Simulation summary

formula; space group; case; functional; remark; result
O_i near the a-Al2O3/a-InGaZn4O7 interface; -; d = 4.4 Å from interface 1 into a-Al2O3, bonding: 3 Al (q = +2), 4 Al (q = -2); HISS; "one site in one model; the defect moves or rebonds away from this site; the same calculation in HSE06 missed its lab check"; effective correlation energy U (charge -1) -1.89 eV
InAlP2 (P-4m2) with Zn on 12.5% of the Al sites (1.4×10²¹ cm⁻³); -; ordered alloy, periodic array of neutral dopants, at the undoped r2SCAN lattice, no spin-orbit coupling; TASK on r²SCAN geometries; not checked against measurements; "shift of the valence band edge on doping (aligned at the host's cores) 0.145 eV; spectral weight kept by the valence band edge 95 %; share of the valence band edge on Zn 2.8 %; shift of the conduction band edge on doping (aligned at the host's cores) 0.134 eV; spectral weight kept by the conduction band edge 98 %; share of the conduction band edge on Zn 1.7 %"
monoclinic HfO2; #14; complex formed by a Zr-on-Hf substitution and an O monovacancy (Zr_Hf–V_O), charge -1, spin 1/2, on the O site with 4 Hf at a mean 2.20 Å, about C1 symmetry, nucleus: Hf with 7 O at 2.04 to 2.25 Å, 5.74 Å from the atom with the most spin; DD-PBE0 on HSE06 geometries; "hardly checked against measurements for such a metal; the orbital term is left out, and may be large; the isotropic part lacks core polarization"; "isotropic ¹⁷⁷Hf hyperfine coupling a 16.6 MHz; axial ¹⁷⁷Hf hyperfine coupling b (A∥ = a + 2b) -0.37 MHz"
beta-Si3N4; -; complex formed by a Mg-on-Si substitution and an interstitial H atom (Mg_Si–H_i), net magnetization 1 μB (q = 0), 0 μB (q = -1), metastable geometry for q = 0; DD-r²SCAN; "from an extrapolated curve; such barriers missed their lab check, and real ones can be far lower"; "classical capture barrier from the configuration-coordinate curves (hole capture at charge -1) 0.04 eV; Marcus capture barrier (hole capture at charge -1) 0.01 eV"
Ge dangling bond backed by two Ge atoms and one Si atom near the interface of SiO2 on Si0.25Ge0.75(001) at its own lattice constant; -; 0.5 Å into the Si0.25Ge0.75 from interface 2, total charge 0, reaction: Ge• + NH3 → Ge-NH2 + H; HISS + transition-state theory with a kT/h prefactor; "one path at one site in one model; the bonds that change differ from those named; the released atom ends up bonded, not free; an end point may not be fully relaxed; not checked against measurements"; "log10 of the zero-point-corrected reverse rate per second (at 125 °C) 5.8; log10 of the zero-point-corrected reverse rate per second (at 400 °C) 9.0"
rock-salt Al0.75Sc0.25N co-doped with 8.33 at.% Mg and 8.33 at.% Ti (cation basis); -; unstressed, disorder represented by a single Al28Sc12Ti4Mg4N48 quasirandom cell; DFT (r2SCAN); not checked against measurements; lattice constant a 4.214 Å
bixbyite In2O3; -; interstitial N atom (N_i), spin-polarized, total moment 2 μB at charge state +1 and 1 μB at charge state 0; HISS; -; "mass-weighted displacement ΔQ between the charge states (+1/0) 2.68 amu^½ Å; largest displacement of an atom between the charge states (+1/0) 0.14 Å"
bare Co(0001) surface; -; ordered monolayer of the thiol C18H38S (R-SH → RS* + ½ H2, R = octadecyl); rev-vdW-DF2; this kind of calculation missed its lab check; packing density with the lowest energy per molecule (out of 3.81, 4.76 and 5.44) 3.81 molecules/nm²
amorphous In-Ga oxide (In:Ga = 2:1); -; "O atom (bonded to 1 In and 2 Ga; 3.12 Å from the defect) at an O vacancy (charge 0; the missing O was bonded to 4 In; nearest metals In at 1.8 Å, In at 2.1 Å, In at 2.3 Å, In at 2.7 Å and Ga at 3.7 Å)"; DFT (r2SCAN); "not checked against measurements; a learned potential made the glass; with the core hole its sign may differ"; "initial-state O 1s binding-energy shift (relative to its element's mean in the defect-free film) 0.43 eV; initial-state O 1s binding-energy shift (relative to the same atom without the defect) -0.09 eV"
amorphous indium-gallium oxide (1:1 In:Ga); -; Ga atom (bonded to 4 O at 1.81 to 1.90 Å), quenched, defect-free, sample ID 5; r²SCAN with semicore states; "such values missed their lab check; a learned potential made the glass; the sign means little, as η is near 1"; quadrupole coupling C_Q of ⁷¹Ga -14.6 MHz
Mg-doped (11-23)[1-100] symmetric tilt GB in hcp Ru; -; 0.83 nm² per solute atom; RPBE; only its sign in r2SCAN was checked against measurements; Rice-Wang change in the work of separation per solute atom (negative if embrittling) (solute at its most stable site on either fracture surface) -0.95 eV
BN; F-43m; interstitial H next to interstitial H, charge +1, spin 1/2, about C3v symmetry, nucleus: N with 4 B at 1.51 to 1.58 Å, 2.01 Å from the atom with the most spin, mean of 3 alike; PBEsol on HSE06 geometries; this charge is never the stable one; "isotropic ¹⁴N hyperfine coupling a 4.44 MHz; axial ¹⁴N hyperfine coupling b (A∥ = a + 2b) 2.61 MHz; quadrupole coupling eQVzz/h of ¹⁴N 0.75 MHz; net spin on the atom (in its Voronoi cell) 0.038 electrons"